DFT results

## MgLa2NbO6 in R-3, (11-20) surface, 11.4 Å film
HSE06 results
theoretical lowest direct band-gap energy E_dir: 1.268 eV

## Mn3Ga in P21/m, Ge substituting for Ga, 1 in 8
PBEsol results
remark: doubtful
mean density of states in a window of roughly ±0.4 eV centred on E_F: 1.024 states/eV per atom
degree of spin polarisation around E_F: 1.05 %
largest local spin magnetic moment μ_spin: 2.195 μ_B

## Li2CaBr4 in C2/m
HSE06 results
theoretical largest spacing between adjacent energy levels near the Fermi level: 5.913 eV
theoretical energy of the lowest unoccupied state relative to the highest occupied state: 5.913 eV

## CuInTe2 in I-42d, Ti substituting for In, 1 in 10
DD-PBE0 results
theoretical largest spacing between adjacent energy levels near the Fermi level: 0.808 eV
theoretical energy of the lowest unoccupied state relative to the highest occupied state: 0.808 eV
total spin magnetic moment of the cell: 1 μ_B
largest local spin magnetic moment μ_spin: 0.946 μ_B
expt.: undoped CuInTe2 (I-42d): band gap = 0.96 eV

## Mg4YAg in Pmma, Ca dopant on a Mg site (Ca_Mg) (next to 2 Ag, 8 Mg and 2 Y), 1 out of 16
optPBE-vdW results
mean density of states in a window of roughly ±0.4 eV centred on E_F: 0.563 states/eV per atom

## HfSnS2Te2 in Cm, neutral Sn vacancy (next to 2 S and 4 Te), 36-atom cell, from the pure elements
PBEsol results
defect formation enthalpy ΔH_f: 1.74 eV

## ordered GaTe0.5S0.5 in P-3m1, isolated sheet, 4-layer
HSE06+D3 results
average nearest-neighbor distance: 2.468 Å
vertical distance between the top and bottom atoms: 29.79 Å
average interlayer spacing: 8.412 Å

## α-tin in Fd-3m, C substitutional (C_Sn), 1 out of 32
PBEsol results
mean density of states in a window of roughly ±0.4 eV centred on E_F: 0.134 states/eV per atom

## Ba2Mg4Sn3Ge in P-4m2, neutral Sn vacancy (5-fold site), 30-atom cell
r2SCAN+rVV10 results
mean density of states in a window of roughly ±0.4 eV centred on E_F: 0.179 states/eV per atom

## Pd8Au in I4/mmm
r2SCAN results
theoretical E_g: 0.00 eV

## RbCaVCl6 in P312, neutral Cl interstitial (Cl_i), 27-atom simulation cell, with respect to the elemental phases
r2SCAN results
remark: doubtful: the reference from which the result counts may be unsound
defect formation enthalpy ΔH_f: -0.66 eV

## V2Pd3 in Cmcm
r2SCAN results
formation energy: -0.18 eV per atom

## In6P2As3Sb in P1, neutral As on the In site (As_In) (site 6 of 6), 24-atom simulation cell, with respect to the elemental phases
BEEF-vdW results
remark: doubtful: it includes the strain energy of another functional's geometry
defect formation enthalpy ΔH_f: 1.43 eV

## Co2Te2ClBr in Pmm2, isolated sheet, 1L nanosheet
LDA results
magnetic moment per atom: 0.00 Bohr magnetons per atom

## TlInF3 in I4/mmm, (100) facet, 4.3 Å thin film
PBEsol results
surface energy: 0.21 J/m²

## FrK2CrO4 in I-42m, neutral vacancy on the Cr sublattice (V_Cr), cell size N_atoms = 32
HSE06 results
theoretical largest spacing between adjacent energy levels near the Fermi level: 0.317 eV
theoretical energy of the lowest unoccupied state relative to the highest occupied state: 0.317 eV
total spin magnetic moment of the cell: 2 μ_B
largest local spin magnetic moment μ_spin: 0.382 μ_B